{"compound": "KZrPO5", "space_group": "C2/c, no. 15", "method": "LDA", "electron band mass [m0]": 1.38}
{"compound": "Sr2SbBr", "space_group": "I4_1/amd, no. 141", "method": "LDA", "remark": "doubtful", "electron band mass [m0]": 0.34}
{"compound": "NaSr2AcSe4", "space_group": "P2/m", "method": "PBEsol", "electron band mass [m0]": 0.43}
{"compound": "CsScBiH", "space_group": "P3m1, no. 156", "method": "r2SCAN+D3(BJ)-ATM", "remark": "doubtful", "electron band mass [m0]": 2.05}
{"compound": "Cs2K2ZnBiP", "space_group": "R3m, no. 160", "method": "rMGGAC", "electron band mass [m0]": 0.30}
{"compound": "Ga2Se5", "space_group": "C2/m, no. 12", "method": "rVV10", "electron band mass [m0]": 0.17}
{"compound": "CdZn2SSe2", "space_group": "Cm, no. 8", "method": "rev-vdW-DF2", "electron band mass [m0]": 0.09}
{"compound": "SrSF6", "space_group": "C2/m, no. 12", "method": "SG4", "electron band mass [m0]": 1.35}
{"compound": "K3SbS3", "space_group": "R3m, no. 160", "method": "PBEsol", "remark": "doubtful", "electron band mass [m0]": 0.76}
{"compound": "Tl3IBr2", "space_group": "Immm", "method": "LDA (VWN)", "remark": "doubtful", "electron band mass [m0]": 0.30}
{"compound": "Ag2ZnI4", "space_group": "I-4, no. 82", "method": "r²SCAN", "electron band mass [m0]": 0.25}
{"compound": "Ba4N2HCl", "space_group": "R-3m", "method": "vdW-DF3-opt2", "electron band mass [m0]": 0.71}
{"compound": "Sr2GeN2F2", "space_group": "P-3m1", "method": "r²SCAN", "electron band mass [m0]": 0.68}
{"compound": "BaMgHfSe4", "space_group": "P4/nbm", "method": "PBEsol", "electron band mass [m0]": 0.76}
{"compound": "Ge3Si7", "space_group": "I-4m2, no. 119", "method": "HSE06", "electron band mass [m0]": 0.27}
{"compound": "Ca3SbIBr2", "space_group": "P4/mmm, no. 123", "method": "optB88-vdW", "electron band mass [m0]": 0.34}